Simulation summary

crystal & symmetry & case & expt. & theory & result \\
\hline
EuAuGe & P-6m2 & - & - & r2SCAN meta-GGA & crystal density 10.13 g/cm^3; energy above the convex hull of competing phases 16 meV per atom; atomisation energy per atom 3.96 eV per atom; total density of states (TDOS) at E_F 0.63 per eV per atom \\
NaLuW2O8 & I-4m2 & - & - & r2SCAN meta-GGA & crystal density 6.75 g/cm^3; energy above the convex hull of competing phases 69 meV per atom; atomisation energy per atom 6.30 eV per atom \\
Sr2GeReO6 & Fm-3m & - & - & r2SCAN meta-GGA & crystal density 7.42 g/cm^3; atomisation energy per atom 5.54 eV per atom \\
Bi2SnO2F4 & Cmcm & - & - & DFT (PBE) & crystal density 7.02 g/cm^3; energy above the convex hull of competing phases 40 meV per atom; atomisation energy per atom 4.06 eV per atom \\
RbTl2SbF6 & Cm & - & - & r²SCAN+rVV10 & crystal density 6.12 g/cm^3; energy above the convex hull of competing phases 49 meV per atom; atomisation energy per atom 3.75 eV per atom \\
Eu3Pt7B2 & R-3m & - & - & DFT (PBE) & crystal density 14.74 g/cm^3; energy above the convex hull of competing phases -20 meV per atom; atomisation energy per atom 5.61 eV per atom; total density of states (TDOS) at E_F 0.84 per eV per atom \\
ReN2 & P2_1/c & - & - & r2SCAN meta-GGA & crystal density 11.01 g/cm^3; energy above the convex hull of competing phases 898 meV per atom; total density of states (TDOS) at E_F 0.19 per eV per atom \\
Fe2Cr5S8 & P-3m1 & - & - & DFT (PBE) & crystal density 4.45 g/cm^3; energy above the convex hull of competing phases 71 meV per atom; atomisation energy per atom 4.23 eV per atom; total density of states (TDOS) at E_F 0.34 per eV per atom \\
NaUOsO6 & Cm & - & - & r2SCAN meta-GGA & crystal density 7.41 g/cm^3; atomisation energy per atom 5.74 eV per atom \\
ThHfO4 & C2/c & - & - & r2SCAN meta-GGA & crystal density 9.69 g/cm^3; energy above the convex hull of competing phases 55 meV per atom; atomisation energy per atom 7.89 eV per atom \\
YCuZnAs2 & P3m1 & - & - & r²SCAN+rVV10 & crystal density 6.35 g/cm^3; energy above the convex hull of competing phases 7 meV per atom; atomisation energy per atom 4.07 eV per atom \\
TmMnCo2Si2 & Pmn2_1 & - & - & r2SCAN meta-GGA & crystal density 7.64 g/cm^3; energy above the convex hull of competing phases 96 meV per atom; total density of states (TDOS) at E_F 0.38 per eV per atom \\
Rb2CdCl4 & I4/mmm & - & - & r2SCAN meta-GGA & crystal density 3.19 g/cm^3; energy above the convex hull of competing phases 8 meV per atom; atomisation energy per atom 3.01 eV per atom \\
BiBeCl5 & C2/m & - & - & r²SCAN+rVV10 & crystal density 3.55 g/cm^3; atomisation energy per atom 3.21 eV per atom \\
MgGa2O4 & P4_122 & spin polarisation off & MgGa2O4 (spinel, Fd-3m): density 5.298 g/cm³ (X-ray density) & r²SCAN+U & crystal density 5.35 g/cm^3 \\
K2CuTaS4 & Fddd & - & - & r²SCAN+rVV10 & crystal density 3.65 g/cm^3; energy above the convex hull of competing phases -5 meV per atom; atomisation energy per atom 4.57 eV per atom \\
NaBPO4F & Cc & - & - & r2SCAN meta-GGA & crystal density 2.57 g/cm^3; energy above the convex hull of competing phases 7 meV per atom; atomisation energy per atom 5.46 eV per atom \\
KNaV2O6 & C2/c & - & - & r2SCAN meta-GGA & crystal density 2.91 g/cm^3; energy above the convex hull of competing phases -13 meV per atom; atomisation energy per atom 5.37 eV per atom \\
AlO(OH) & Pmn21 & - & density 3.533 g/cm³ (δ) & r2SCAN meta-GGA & crystal density 3.53 g/cm^3; energy above the convex hull of competing phases 26 meV per atom; atomisation energy per atom 5.37 eV per atom \\
Tl2NiMnBr6 & P21/c & - & - & r²SCAN+U+rVV10 & crystal density 6.08 g/cm^3; energy above the convex hull of competing phases 42 meV per atom \\
Cs5Cr2Nb3S10 & P-6m2 & - & - & r²SCAN+rVV10 & crystal density 5.08 g/cm^3; energy above the convex hull of competing phases 100 meV per atom; atomisation energy per atom 4.40 eV per atom; total density of states (TDOS) at E_F 0.02 per eV per atom \\
Cs3LaF6 & Fm-3m & - & - & DFT (PBE) & crystal density 3.89 g/cm^3; energy above the convex hull of competing phases 20 meV per atom; atomisation energy per atom 4.57 eV per atom \\
NiHPO4·H2O & Cc & - & - & r²SCAN+U+rVV10 & crystal density 2.88 g/cm^3 \\
Eu2AgAlSn2 & P3m1 & - & - & r²SCAN+rVV10 & crystal density 7.37 g/cm^3; energy above the convex hull of competing phases 17 meV per atom; atomisation energy per atom 3.70 eV per atom; total density of states (TDOS) at E_F 0.27 per eV per atom \\